Zn5Te2SSe2 in P1 / WC / electron band mass 0.10 m0
Sb3As5Se12 in Pm, #6 / rev-vdW-DF2 / electron band mass 0.32 m0
Sc3CuAg2Se6 in P-31m, #162 / DFT-LDA (remark: doubtful: the gap is so narrow that the bands may be inverted) / electron band mass 0.34 m0
Hf2ZrSe6 in C2/m, #12 / r²SCAN+D3(BJ) (remark: doubtful) / electron band mass 0.51 m0
AuGaTe2 in Ibam, #72, sheet, 1-layer-thick film / rev-vdW-DF2 / electron band mass 0.22 m0
ordered K0.5Rb0.5LiTe in P4mm, #99 / r²SCAN+D3(BJ) / electron band mass 0.27 m0
Ti2PtSe6 in P-31m, #162 / r2SCAN meta-GGA (remark: doubtful: the gap is so narrow that the bands may be inverted) / electron band mass 1.14 m0
Cs4BeP2 in R-3m / r²SCAN+SOC / electron band mass 0.38 m0
Y2CBr2 in R-3m, sheet, 2 layers / r²SCAN+D3(BJ) / electron band mass 0.37 m0
Sr3Bi2 in R-3c, #167 / DFT (PBEsol) / electron band mass 0.10 m0
ordered In0.25Al0.75As0.125P0.125Sb0.75 in Cm, #8 / r2SCAN meta-GGA / electron band mass 0.12 m0
HgZn2Se2Te in P3m1 / r2SCAN meta-GGA / electron band mass 0.05 m0
ZnSiO3 in Amm2, #38 / r2SCAN meta-GGA / electron band mass 0.43 m0
Ga3BP4 in Pmm2, #25 / DFT (PBEsol) / electron band mass 0.38 m0
PbTi2O5 in Pmmn, #59 / DFT (PBEsol) (remark: doubtful) / electron band mass 1.39 m0
BeAg2Cl4 in I-42m, #121 / GFN1-xTB (tight binding) / electron band mass 0.75 m0
InGa4AlAs2N4 in P1 / DFT (PBEsol) / electron band mass 0.12 m0
ordered Cd0.8Zn0.2S0.8Te0.2 in Imm2, #44 / TM / electron band mass 0.11 m0
LiAl5S4Se4 in P-42m, #111 / DFT (PBEsol) / electron band mass 0.41 m0
PdTl2Br6 in Fm-3m, #225 / r2SCAN meta-GGA / electron band mass 0.40 m0
PbGe4SeSTe3 in Cm, #8 / r2SCAN meta-GGA / electron band mass 0.30 m0
AsSe2 in C2/m, #12 / rev-vdW-DF2 (remark: doubtful) / electron band mass 0.14 m0
Cs2Ni3Te4 in Fmmm / DFT (PBEsol) (remark: doubtful: the gap is so narrow that the bands may be inverted) / electron band mass 0.76 m0
Sn3Si3N8 in Imm2 / DFT (PBEsol) / electron band mass 0.26 m0
InAlS3 in C2/m, #12 / r²SCAN+D3(BJ)-ATM / electron band mass 0.30 m0
K2HOCl in P21/m, #11 / r2SCAN meta-GGA / electron band mass 0.47 m0
Ag2GeSTe2 in Cmc21, #36 / r²SCAN+SOC (remark: doubtful: the gap is so narrow that the bands may be inverted) / electron band mass 0.10 m0
Bi5SbTe2S7 in Cm, #8 / r²SCAN+D4 / electron band mass 0.19 m0
InGeTe3 in P-31m, #162, sheet, 4-layer / HSE06+D3(BJ) (remark: doubtful) / electron band mass 0.45 m0
Ge6SnSe8 in R-3, #148, sheet, 2-layer / r2SCAN meta-GGA / electron band mass 0.48 m0
MgS2C2O6F6 in R-3, #148 / LAK / electron band mass 0.86 m0
ordered HfSi0.5Ge0.5O4 in I-4m2, #119 / DFT (PBEsol) / electron band mass 0.55 m0